Relaxed structures from a DFT study of Y on Al's site near the interface of amorphous Al2O3 on amorphous InGaZnO4

They can include metastable forms and reference structures, such as a clean host or a free molecule. Learned potentials proposed many of the starting structures, and made any amorphous part.

A periodic cell (Al51Ga20In20O158YZn20), relaxed in r2SCAN:
270
Lattice="11 0 0 0 11 0 0 0 25.6374" pbc="T T T"
Ga 8.319 3.902 0.116
O 7.922 10.204 0.233
O 0.4 10.052 0.257
In 2.634 3.977 0.387
Y 5.868 9.654 0.575
Zn 3.459 0.649 0.653
O 5.678 7.517 0.74
Zn 8.243 0.924 1.036
Ga 5.825 5.656 1.005
In 9.52 9.184 1.015
O 5.99 3.098 1.113
In 3.533 7.434 1.078
O 9.216 5.216 1.172
In 0.064 6.228 1.155
O 1.447 7.837 1.155
O 3.983 5.373 1.272
O 8.941 2.643 1.507
Zn 10.883 3.1 1.495
O 3.518 9.871 1.536
O 3.095 2.279 1.612
O 0.313 1.16 1.688
Zn 1.606 9.745 1.81
O 0.981 4.517 2.164
O 5.8 0.133 2.414
Ga 5.862 1.981 2.498
O 9.683 7.614 2.518
O 8.936 10.679 2.622
O 6.484 5.65 2.815
Zn 8.538 5.839 2.93
O 4.321 7.747 3.115
Ga 10.545 0.395 3.17
Ga 2.895 2.063 3.408
Zn 8.88 2.866 3.512
O 0.516 9.775 3.463
In 4.307 9.899 3.597
O 7.24 1.97 3.742
O 1.131 6.756 3.67
O 4.68 2.633 3.821
Zn 5.056 4.655 3.821
Ga 1.397 4.894 3.932
Ga 10.809 8.017 3.933
O 2.872 0.365 4.071
O 9.365 4.537 4.235
Zn 2.937 7.128 4.324
In 6.072 7.31 4.327
In 7.483 10.897 4.279
O 1.718 3.031 4.374
O 3.283 5.187 4.496
O 6.1 9.373 4.536
O 10.174 1.517 4.565
O 7.973 6.919 5.041
Zn 1.633 10.19 5.058
O 3.013 8.861 5.173
O 6.212 4.211 5.436
Ga 5.722 2.417 5.486
Zn 0.131 2.966 5.641
O 10.719 8.133 5.731
O 8.849 10.124 5.673
O 0.88 4.922 5.836
In 8.285 4.992 5.942
O 6.646 0.941 6.002
O 5.066 6.802 6.135
In 2.817 4.03 6.301
O 4.132 2.302 6.533
Zn 0.326 6.534 6.702
In 8.746 8.242 6.663
In 9.857 0.557 6.751
O 0.917 10.745 6.76
In 3.943 8.292 6.977
Zn 2.727 0.922 7.099
O 9.71 2.664 7.069
O 1.492 2.552 7.158
O 4.197 10.391 7.341
Zn 5.644 5.386 7.382
O 9.451 6.251 7.363
O 1.812 7.639 7.594
In 6.401 10.832 7.733
O 7.407 4.449 7.774
O 7.029 8.797 7.814
Ga 0.859 9.239 7.872
O 3.982 4.489 7.987
O 8.432 0.421 8.35
In 8.041 2.578 8.53
Ga 4.361 2.711 8.523
O 10.148 8.899 8.466
O 6.026 1.897 8.635
In 0.233 3.083 8.766
Zn 8.536 5.533 8.997
O 3.294 1.172 9.088
O 4.201 8.308 9.091
Ga 3.869 10.207 9.239
O 10.919 1.067 9.321
O 5.907 6.09 9.283
O 1.953 9.741 9.345
O 9.443 3.853 9.649
Zn 2.245 7.556 9.578
In 6.311 8.134 9.668
O 5.659 10.413 9.884
Zn 1.599 0.535 10.018
O 1.659 3.89 10.024
Ga 9.977 7.912 10.052
O 8.306 7.065 10.208
Ga 4.681 5.259 10.348
In 9.362 0.183 10.362
O 4.49 3.395 10.381
O 0.465 6.909 10.366
Zn 5.993 1.36 10.559
O 7.923 1.714 10.627
O 3.175 6.357 10.77
Ga 2.837 2.986 11.206
O 9.721 9.343 11.239
O 2.133 1.357 11.647
In 1.165 5.306 11.605
In 9.155 2.995 11.694
O 3.382 9.315 11.814
O 5.408 5.886 12.029
Zn 7.499 6.326 11.97
Ga 4.205 7.473 11.968
O 5.894 8.431 11.967
O 5.148 1.196 12.255
O 10.994 3.561 12.29
Zn 5.021 10.29 12.313
O 10.066 0.95 12.384
O 8.114 4.606 12.442
O 2.774 4.176 12.589
Ga 0.845 1.181 12.93
Ga 9.779 8.935 13.043
O 8.283 7.769 13.225
Ga 2.268 9.088 13.294
Zn 4.324 4.852 13.435
O 0.515 8.249 13.364
O 3.231 7.31 13.493
O 0.433 5.577 13.587
Ga 5.912 1.972 13.693
O 7.777 2.14 13.717
Ga 6.657 8.418 13.795
O 1.465 10.703 13.869
O 5.848 3.781 14
Al 0.016 3.93 14.086
Al 7.696 4.041 14.058
O 6.23 10.175 14.07
O 0.665 2.258 14.383
O 9.498 10.001 14.516
Al 0.592 6.948 14.585
In 9.303 1.126 14.8
O 9.364 3.707 14.851
O 7.41 5.574 15.009
O 3.042 9.189 15.092
O 5.697 7.581 15.236
Al 3.588 7.466 15.316
O 5.312 1.422 15.393
O 4.087 5.652 15.354
O 10.155 7.244 15.541
Al 1.866 10.386 15.634
O 1.915 6.715 15.674
Al 6.174 10.898 15.686
O 3.021 3.343 15.81
Al 5.789 5.675 15.839
O 0.63 4.207 15.929
Al 8.604 6.484 16.004
Al 9.779 8.984 15.962
Al 1.348 2.455 16.091
Al 2.381 4.999 16.06
O 7.823 0.297 16.231
O 2.197 0.936 16.303
O 8.151 8.255 16.317
Al 4.562 2.723 16.423
O 0.385 9.639 16.402
O 10.479 1.867 16.604
Al 9.765 3.575 16.692
O 5.721 4.073 16.784
O 5.503 9.716 16.803
Al 6.498 8.2 16.954
O 8.906 5.136 17.116
O 8.056 2.781 17.287
O 3.894 7.622 17.272
O 6.643 6.36 17.37
Al 7.277 4.314 17.623
O 2.666 10.078 17.706
Al 7.872 1.111 17.812
O 2.329 5.205 17.833
O 4.259 1.863 17.926
Al 4.155 9.268 17.85
O 1.514 2.57 18.029
Al 2.581 0.989 18.145
Al 0.917 9.53 18.133
Al 2.7 6.832 18.346
O 10.32 3.59 18.528
O 1.273 7.826 18.548
Al 10.834 1.778 18.601
O 6.484 0.457 18.694
O 6.756 8.449 18.727
O 10.189 9.089 18.716
O 0.851 0.221 18.784
O 9.266 0.796 18.841
Al 1.185 4.216 18.817
Al 7.222 6.748 19.149
O 7.486 4.692 19.346
O 8.983 6.742 19.283
Al 9.428 4.965 19.45
Al 10.668 7.434 19.42
Al 5.074 1.406 19.472
O 0.205 5.62 19.573
O 4.532 9.277 19.618
Al 9.413 10.279 19.77
O 3.323 0.772 19.89
O 3.538 6.651 19.89
Al 6.393 9.852 19.922
O 2.154 4.051 20.322
O 0.468 1.987 20.384
O 5.968 2.747 20.419
O 6 6.345 20.375
Al 0.965 0.252 20.66
O 8.002 9.91 20.663
Al 6.143 4.583 20.809
Al 4.83 7.694 20.752
O 1.937 9.709 20.758
O 5.596 0.275 20.918
Al 3.022 5.408 21.039
Al 3.649 10.286 20.957
O 10.964 7.611 21.149
O 10.425 10.538 21.116
O 9.521 4.724 21.2
Al 1.395 2.942 21.498
O 6.114 8.722 21.474
Al 6.607 1.575 21.681
O 4.451 4.542 21.662
Al 0.098 5.764 21.702
Al 1.619 8.184 21.789
O 1.87 6.333 21.963
O 3.586 8.344 21.96
O 8.234 2.166 22.222
O 7.04 4.685 22.406
Al 7.606 9.175 22.36
O 1.039 0.589 22.466
O 2.784 2.479 22.529
Al 8.652 3.909 22.464
O 0.587 4.053 22.528
O 3.776 10.914 22.684
Al 4.269 3.307 22.906
Al 10.688 10.339 22.866
O 7.135 10.99 23.044
O 5.55 2.042 23.076
O 9.269 9.237 23.084
Al 2.49 0.903 23.278
O 10.41 6.094 23.331
O 7.778 7.365 23.349
O 0.881 8.983 23.298
Al 5.342 0.018 23.533
O 5.043 6.55 23.527
Al 6.659 6.018 23.61
Al 4.242 8.066 23.615
Al 8.398 1.141 23.717
Al 9.529 7.555 23.654
O 9.299 3.909 24.133
O 5.347 9.348 24.135
O 10.031 0.604 24.182
Al 0.068 4.408 24.165
O 4.249 3.46 24.662
O 2.903 8.124 24.775
O 2.116 0.738 24.94
O 7.539 2.08 24.976
Al 1.129 8.512 25.014
Al 5.717 2.434 25.094
O 5.144 0.715 25.23
O 6.88 5.082 25.202
O 1.207 5.322 25.217
O 0.513 2.839 25.261
O 10.31 7.775 25.282
Al 0.416 0.968 25.444

A periodic cell (Al51Ga20In20O158YZn20), relaxed in r2SCAN:
270
Lattice="11 0 0 0 11 0 0 0 25.6374" pbc="T T T"
Ga 8.3 3.716 0.197
O 0.399 9.93 0.242
O 7.993 9.936 0.233
In 2.532 3.857 0.49
Zn 3.578 0.499 0.622
O 5.665 7.041 0.889
Zn 7.762 0.65 1.13
In 3.548 7.382 1.121
In 9.607 9.115 1.135
O 5.822 3.191 1.232
O 9.048 5.148 1.172
Ga 5.637 5.178 1.189
In 10.978 6.105 1.169
O 1.413 7.706 1.159
O 3.764 5.264 1.411
O 3.441 9.775 1.548
O 3.056 2.137 1.629
O 8.86 2.454 1.599
Zn 10.81 2.871 1.627
O 0.322 0.971 1.746
Zn 1.577 9.636 1.855
O 0.839 4.384 2.203
O 5.997 0.234 2.364
O 9.678 7.492 2.529
Ga 5.802 2.034 2.607
O 8.876 10.592 2.661
O 6.405 5.451 2.964
Zn 8.448 5.716 2.975
O 4.286 7.665 3.138
Ga 10.477 0.29 3.225
Ga 2.847 1.97 3.426
In 4.362 9.841 3.449
O 0.467 9.67 3.488
Zn 8.841 2.789 3.561
O 1.098 6.65 3.691
O 7.134 2.061 3.922
O 4.59 2.608 3.912
Zn 4.978 4.619 4.05
Ga 1.336 4.8 3.968
Ga 10.787 7.908 3.968
O 2.916 0.271 4.072
O 9.336 4.469 4.279
Zn 2.893 7.075 4.35
In 6.05 7.26 4.313
In 7.432 10.883 4.29
O 1.66 2.941 4.386
O 6.078 9.329 4.477
O 10.124 1.443 4.596
O 3.197 5.136 4.595
O 7.958 6.864 5.032
Zn 1.665 10.127 5.051
O 3.011 8.792 5.187
Ga 5.724 2.351 5.537
O 6.151 4.165 5.605
Zn 0.104 2.881 5.679
O 8.815 10.073 5.675
O 10.7 8.063 5.758
O 0.819 4.835 5.885
O 6.612 0.849 6.05
In 8.268 4.953 5.982
O 5.074 6.763 6.141
In 2.77 3.977 6.375
O 4.117 2.261 6.588
Zn 0.309 6.471 6.738
In 8.724 8.197 6.665
O 0.902 10.692 6.749
In 9.829 0.48 6.774
In 3.954 8.26 6.976
Zn 2.734 0.857 7.128
O 9.707 2.585 7.109
O 1.477 2.475 7.198
Zn 5.636 5.324 7.385
O 9.428 6.228 7.388
O 4.185 10.35 7.382
O 1.799 7.585 7.606
O 7.432 4.413 7.829
O 7.016 8.76 7.815
In 6.391 10.789 7.789
Ga 0.852 9.189 7.862
O 3.963 4.462 8.038
O 8.429 0.377 8.403
Ga 4.362 2.673 8.54
O 10.139 8.885 8.477
In 8.054 2.545 8.559
O 6.035 1.871 8.653
In 0.233 3.048 8.8
Zn 8.538 5.517 9.033
O 3.307 1.133 9.125
O 4.209 8.271 9.104
O 5.918 6.061 9.274
O 1.941 9.701 9.344
Ga 3.863 10.159 9.283
O 10.914 1.058 9.414
Zn 2.236 7.533 9.574
O 9.451 3.835 9.672
In 6.318 8.098 9.666
O 5.662 10.388 9.923
Zn 1.61 0.491 10.03
O 1.664 3.903 10.021
Ga 9.977 7.927 10.078
O 8.308 7.073 10.223
Ga 4.672 5.246 10.323
In 9.344 0.175 10.411
O 4.513 3.377 10.394
O 0.46 6.92 10.391
Zn 5.987 1.373 10.566
O 7.927 1.71 10.674
O 3.175 6.353 10.773
Ga 2.846 2.997 11.192
O 9.741 9.352 11.287
O 2.132 1.38 11.629
In 1.19 5.329 11.61
In 9.152 3.023 11.715
O 3.42 9.341 11.765
Ga 4.226 7.478 11.949
O 5.41 5.892 12.007
Zn 7.493 6.351 11.97
O 5.927 8.424 11.977
O 5.169 1.215 12.269
O 10.977 3.64 12.296
Zn 5.075 10.3 12.277
O 10.065 0.994 12.493
O 8.117 4.642 12.451
O 2.798 4.187 12.575
Ga 0.871 1.253 12.928
Ga 9.813 8.934 13.098
O 8.322 7.766 13.247
Ga 2.306 9.126 13.255
Zn 4.348 4.858 13.415
O 0.559 8.285 13.389
O 3.251 7.369 13.479
O 0.54 5.628 13.628
Ga 5.955 2.019 13.672
O 7.818 2.203 13.741
Ga 6.706 8.452 13.786
O 1.512 10.756 13.814
O 5.878 3.823 14.015
O 6.292 10.213 14.04
Al 0.054 4.001 14.09
Al 7.733 4.092 14.078
O 0.788 2.377 14.344
Al 0.65 7.005 14.628
O 9.53 9.981 14.58
In 9.336 1.098 14.752
O 9.412 3.823 14.857
O 7.452 5.613 15.045
O 3.12 9.267 15.055
O 5.73 7.632 15.219
O 4.127 5.715 15.311
Al 3.643 7.538 15.292
O 5.344 1.464 15.365
Al 1.936 10.473 15.548
O 10.223 7.28 15.611
Al 6.208 10.945 15.648
O 1.982 6.794 15.715
O 3.065 3.401 15.753
Al 5.816 5.738 15.827
O 0.685 4.267 15.985
Al 2.461 5.06 16.035
Al 8.658 6.525 16.022
Al 1.395 2.518 16.051
Al 9.844 9.02 16.082
O 7.849 0.342 16.199
O 2.245 1.003 16.267
O 8.184 8.278 16.325
O 0.501 9.7 16.326
Al 4.605 2.792 16.36
O 10.508 1.89 16.51
Al 9.78 3.589 16.671
O 5.734 4.143 16.763
O 5.545 9.776 16.775
Al 6.52 8.246 16.923
O 8.054 2.852 17.244
O 8.93 5.184 17.182
O 3.967 7.695 17.265
O 6.642 6.422 17.373
Al 7.266 4.379 17.619
O 2.76 10.203 17.706
Al 7.9 1.184 17.751
O 2.521 5.223 17.811
Al 4.208 9.338 17.834
O 4.295 1.978 17.879
O 1.548 2.605 18.014
Al 1.025 9.617 18.034
Al 2.651 1.078 18.102
Al 2.745 6.889 18.299
O 10.329 3.548 18.476
O 1.386 7.972 18.508
O 10.187 9.122 18.465
O 6.479 0.57 18.613
Al 10.881 1.809 18.59
Al 1.171 4.32 18.63
O 9.313 0.842 18.744
O 6.754 8.541 18.7
O 0.863 0.228 18.794
O 0.139 5.767 18.883
Al 7.224 6.832 19.142
Al 9.466 5.08 19.206
Al 10.718 7.469 19.225
O 7.48 4.801 19.326
O 8.965 6.878 19.304
Al 5.117 1.561 19.421
O 4.569 9.394 19.624
Al 9.493 10.313 19.606
O 3.369 0.933 19.841
Al 6.392 10.016 19.777
O 3.49 6.753 19.905
O 1.909 4.258 20.321
O 0.454 1.944 20.4
O 5.973 2.89 20.383
O 5.978 6.45 20.36
O 8.013 10.19 20.474
Al 0.957 0.224 20.683
Al 4.856 7.813 20.731
Al 6.182 4.697 20.792
O 2.064 9.79 20.804
O 5.631 0.425 20.865
O 9.766 4.726 20.929
O 0.143 7.516 20.944
Al 3.735 10.523 20.908
Al 2.98 5.498 21.036
O 10.446 10.363 21.047
O 6.206 8.841 21.449
Al 1.292 3.02 21.452
Al 6.609 1.774 21.7
O 4.416 4.648 21.684
Al 0.097 5.799 21.747
Al 1.674 8.193 21.738
O 3.603 8.257 21.976
O 1.847 6.298 22.111
Al 7.624 9.633 22.1
O 8.266 2.349 22.224
O 7.2 4.856 22.313
Al 8.906 4.183 22.412
O 0.986 0.499 22.49
O 2.683 2.513 22.478
O 0.43 3.967 22.616
O 3.83 0.049 22.652
Al 10.629 10.244 22.846
Al 4.148 3.383 22.907
O 7.125 0.162 23.032
O 9.067 9.066 22.971
O 5.571 2.311 23.061
O 9.944 5.996 23.051
Al 2.442 0.912 23.273
O 0.788 8.867 23.26
Al 4.153 8.069 23.619
Al 5.322 0.117 23.663
Al 8.462 1.371 23.738
O 5.227 6.725 23.724
Al 9.404 7.462 23.749
Al 6.646 5.765 23.758
O 9.979 0.493 24.137
O 5.197 9.421 24.132
O 9.296 3.734 24.192
O 7.801 6.999 24.242
Al 0.068 3.986 24.312
O 4.08 3.56 24.657
O 2.85 8.011 24.777
O 2.125 0.625 24.936
Al 1.095 8.39 25.012
O 7.502 2.001 25.107
Al 5.695 2.677 25.07
O 6.634 4.562 25.114
O 5.089 0.967 25.181
O 1.038 5.136 25.221
O 10.35 7.67 25.248
Y 6.616 8.419 25.314
O 0.473 2.601 25.363
Al 0.426 0.766 25.492

A periodic cell (Al51Ga20In20O158YZn20), relaxed in r2SCAN:
270
Lattice="11 0 0 0 11 0 0 0 25.6374" pbc="T T T"
Ga 8.273 3.822 0.168
O 0.327 9.915 0.22
O 7.922 10.124 0.242
In 2.623 3.927 0.478
Y 5.873 9.572 0.506
Zn 3.438 0.58 0.621
O 5.595 7.445 0.742
Zn 8.253 0.836 1.028
Ga 5.76 5.59 1.046
In 9.466 9.034 1.011
In 10.978 6.106 1.119
In 3.475 7.406 1.101
O 1.379 7.714 1.12
O 5.875 3.019 1.192
O 9.083 5.183 1.188
O 3.914 5.335 1.328
O 8.971 2.547 1.537
O 3.449 9.797 1.534
O 3.006 2.175 1.637
Zn 10.931 2.881 1.606
O 0.293 0.95 1.72
Zn 1.542 9.65 1.787
O 0.93 4.413 2.159
O 5.75 10.997 2.395
Ga 5.817 1.837 2.512
O 9.675 7.504 2.512
O 8.897 10.538 2.645
O 6.435 5.588 2.837
Zn 8.488 5.762 2.978
O 4.289 7.678 3.133
Ga 10.492 0.245 3.221
Ga 2.866 1.958 3.441
Zn 8.845 2.768 3.54
O 0.506 9.653 3.474
In 4.269 9.813 3.589
O 7.225 1.833 3.714
O 1.14 6.66 3.663
O 4.654 2.516 3.846
Zn 5.046 4.543 3.831
Ga 1.383 4.81 3.932
Ga 10.809 7.903 3.927
O 2.848 0.275 4.124
O 9.346 4.44 4.249
In 6.041 7.239 4.344
In 7.455 10.786 4.297
O 1.672 2.95 4.367
Zn 2.935 7.032 4.362
O 3.272 5.086 4.497
O 10.154 1.418 4.584
O 6.048 9.3 4.587
O 7.957 6.836 5.029
Zn 1.602 10.082 5.085
O 2.99 8.769 5.199
O 6.222 4.114 5.428
Ga 5.7 2.334 5.509
Zn 0.115 2.898 5.655
O 10.705 8.046 5.721
O 8.839 10.052 5.693
O 0.871 4.862 5.845
O 6.655 0.879 6.018
In 8.28 4.916 5.96
O 5.037 6.732 6.148
In 2.802 3.975 6.32
O 4.118 2.246 6.554
Zn 0.329 6.477 6.723
In 8.743 8.172 6.67
In 9.833 0.501 6.764
O 0.895 10.69 6.776
In 3.952 8.254 6.993
Zn 2.719 0.865 7.111
O 9.697 2.618 7.077
O 1.479 2.497 7.176
Zn 5.638 5.347 7.408
O 9.443 6.195 7.37
O 4.19 10.35 7.36
O 1.799 7.598 7.618
O 7.392 4.415 7.791
O 7.022 8.747 7.81
In 6.405 10.786 7.753
Ga 0.853 9.2 7.907
O 3.977 4.447 7.985
O 8.434 0.386 8.383
In 8.044 2.547 8.548
Ga 4.364 2.677 8.534
O 10.139 8.862 8.486
O 6.031 1.867 8.642
In 0.231 3.064 8.784
Zn 8.52 5.516 9.015
O 3.304 1.138 9.101
O 4.209 8.279 9.106
O 5.92 6.066 9.295
Ga 3.873 10.173 9.265
O 10.918 1.061 9.375
O 1.952 9.715 9.364
Zn 2.248 7.528 9.589
O 9.433 3.835 9.654
In 6.322 8.114 9.68
O 5.676 10.386 9.885
Zn 1.611 0.514 10.029
O 1.651 3.912 10.023
Ga 9.978 7.918 10.099
O 8.311 7.062 10.222
In 9.363 0.178 10.409
O 4.5 3.388 10.381
Ga 4.697 5.25 10.374
O 0.471 6.923 10.404
Zn 6.001 1.335 10.56
O 7.931 1.704 10.658
O 3.192 6.356 10.785
Ga 2.837 3.009 11.193
O 9.737 9.349 11.295
O 2.131 1.388 11.632
In 1.179 5.33 11.631
In 9.149 3.011 11.718
O 3.415 9.336 11.791
O 5.422 5.894 12.041
Zn 7.51 6.351 11.989
Ga 4.228 7.483 11.971
O 5.924 8.432 11.98
O 5.177 1.207 12.263
O 10.971 3.634 12.304
Zn 5.044 10.298 12.34
O 10.072 0.98 12.459
O 8.117 4.632 12.455
O 2.796 4.195 12.577
Ga 0.869 1.239 12.936
Ga 9.807 8.947 13.117
O 8.316 7.774 13.249
Ga 2.293 9.109 13.275
Zn 4.338 4.857 13.445
O 0.545 8.278 13.407
O 3.244 7.35 13.49
O 0.503 5.625 13.636
Ga 5.951 2.007 13.681
O 7.817 2.185 13.738
Ga 6.699 8.443 13.806
O 1.515 10.748 13.826
O 5.876 3.81 14.01
Al 0.038 3.991 14.106
Al 7.725 4.084 14.083
O 6.27 10.204 14.056
O 0.761 2.358 14.354
Al 0.624 6.995 14.649
O 9.522 9.983 14.606
In 9.32 1.095 14.787
O 9.395 3.8 14.872
O 7.442 5.61 15.042
O 3.117 9.253 15.061
O 5.716 7.622 15.228
O 4.121 5.702 15.327
Al 3.633 7.523 15.309
O 5.328 1.454 15.372
O 10.204 7.27 15.64
Al 1.939 10.46 15.57
O 1.971 6.778 15.714
Al 6.186 10.933 15.667
O 3.057 3.393 15.765
Al 5.811 5.726 15.842
O 0.676 4.257 15.981
Al 8.634 6.516 16.048
Al 1.384 2.51 16.064
Al 2.45 5.051 16.053
Al 9.833 9.013 16.124
O 7.824 0.332 16.219
O 2.241 0.999 16.274
O 8.162 8.274 16.327
O 0.499 9.687 16.331
Al 4.589 2.774 16.385
O 10.492 1.88 16.528
Al 9.754 3.574 16.692
O 5.725 4.125 16.77
O 5.528 9.76 16.789
Al 6.508 8.236 16.945
O 8.902 5.16 17.189
O 8.034 2.825 17.268
O 3.952 7.673 17.284
O 6.635 6.409 17.378
Al 7.248 4.352 17.647
O 2.751 10.184 17.697
Al 7.87 1.159 17.783
O 2.508 5.214 17.826
O 4.287 1.956 17.904
Al 4.197 9.318 17.853
O 1.534 2.603 18.018
Al 1.016 9.605 18.042
Al 2.632 1.062 18.116
Al 2.734 6.875 18.334
O 10.162 9.109 18.444
O 10.305 3.533 18.49
O 1.37 7.958 18.511
Al 10.858 1.796 18.594
Al 1.156 4.311 18.647
O 6.464 0.533 18.657
O 6.745 8.518 18.716
O 0.864 0.232 18.774
O 9.293 0.81 18.758
O 0.114 5.753 18.87
Al 9.449 5.067 19.229
Al 7.203 6.808 19.163
Al 10.703 7.452 19.228
O 7.465 4.781 19.349
O 8.947 6.865 19.308
Al 5.096 1.517 19.457
O 4.55 9.354 19.634
Al 9.441 10.272 19.618
Al 6.379 9.962 19.838
O 3.354 0.885 19.858
O 3.453 6.738 19.954
O 1.884 4.256 20.334
O 0.442 1.944 20.395
O 5.977 2.846 20.411
O 5.942 6.414 20.361
O 7.997 10.129 20.539
Al 0.941 0.221 20.659
Al 6.154 4.671 20.838
Al 4.83 7.774 20.769
O 2.015 9.764 20.772
O 5.61 0.376 20.909
O 0.137 7.505 20.944
Al 3.688 10.44 20.918
O 9.747 4.738 20.952
O 10.444 10.356 21.012
Al 2.96 5.471 21.085
Al 1.261 3.024 21.46
O 6.187 8.795 21.452
Al 6.635 1.724 21.696
O 4.386 4.544 21.652
Al 1.677 8.185 21.744
Al 0.062 5.824 21.786
O 3.599 8.325 21.995
O 1.83 6.305 22.145
O 8.248 2.396 22.221
Al 7.594 9.54 22.198
O 7.137 4.881 22.381
O 0.94 0.505 22.471
O 2.648 2.504 22.503
Al 8.859 4.284 22.455
O 3.764 0.011 22.648
O 0.434 4.007 22.624
Al 10.613 10.224 22.806
Al 4.158 3.315 22.91
O 7.155 0.166 23.003
O 9.841 6.031 23.044
O 9.132 9.107 22.961
O 5.52 2.14 23.079
Al 2.396 0.891 23.25
O 0.811 8.892 23.239
Al 5.318 0.098 23.524
O 4.961 6.492 23.564
Al 4.227 8.044 23.642
Al 8.458 1.386 23.688
Al 6.573 5.963 23.767
Al 9.249 7.49 23.761
O 9.962 0.521 24.145
O 7.604 7.281 24.119
O 5.303 9.399 24.076
O 9.31 3.788 24.21
Al 0.088 3.966 24.315
O 4.121 3.411 24.679
O 2.865 8.101 24.776
O 2.082 0.58 24.911
O 7.507 2.076 25.039
Al 1.078 8.412 24.962
Al 5.676 2.49 25.123
O 5.13 0.736 25.224
O 6.688 4.818 25.232
O 1.081 5.128 25.202
O 10.311 7.652 25.211
O 0.494 2.58 25.339
Al 0.379 0.751 25.449
